Task: estimate the PBEsol (partly with r²SCAN force constants) + T-matrix result for Ge-site In in zinc-blende GeSi (ordered structure, -1 charge state) (remark: not checked against measurements; the real, disordered material conducts heat much less well).
Answer: lowest resonance frequency in phonon scattering from the phase shifts, including broad resonances 2.1 THz

Task: estimate the r2SCAN result for a Zn atom (bonded to 5 O; 3.81 Å from the defect) at an O vacancy holding one H (charge +1; as H on metal; the missing O was bonded to 1 In, 1 Ga and 1 Zn; nearest metals Zn at 1.9 Å, In at 2.2 Å, In at 3.0 Å, Zn at 3.1 Å and Zn at 3.1 Å) in amorphous phase of In-Ga-Zn-O with 2:1:3 cation stoichiometry (remark: not checked against measurements; a learned potential made the glass; includes a lasting rearrangement of the glass; without the cell's charged background, about 0.2 eV higher per unit of positive charge; with the core hole its sign may differ).
Answer: initial-state zinc 1s core-electron binding energy minus its mean value in the film without defects -0.63 eV and defect-induced initial-state shift in the Zn 1s binding energy of the same atom -0.05 eV

Task: estimate the ωB97M-V//ωB97X-D3(BJ) result for the gas-phase dissociative electron attachment e⁻ + Zr(SiMe3)(OMe)3 → Zr(SiMe3)(OMe)2 + OCH3⁻ (remark: not checked against measurements).
Answer: thermochemical onset at 0 K 3.70 eV

Q: What does HSE06 give for interstitial H near the interface of SiO2 on relaxed Si0.5Ge0.5(001) (depth 8.6 Å in Si$_{0.5}$Ge$_{0.5}$ (interface 1), 2-fold Si coordination for q = +1, 1-fold for q = -1) (remark: one site in one model; a metastable level; this method missed its lab check; includes rebonding)?
A: The vertical charge transition level above the Si$_{0.5}$Ge$_{0.5}$ VBM (charge -1 → 0) is -0.16 eV, the E(q = 0, geometry of q = -1) − E(q = 0, relaxed geometry) is 0.25 eV and the mass-weighted atomic displacement on charge capture or emission, ΔQ (0/-1) is 6.6 amu^½ Å.